First-principles data

PET-OMat-S (machine-learned potential) gives cubic Mg<sub>3</sub>NCl<sub>3</sub> [Pm-3m, no. 221] a bulk modulus of 69 GPa.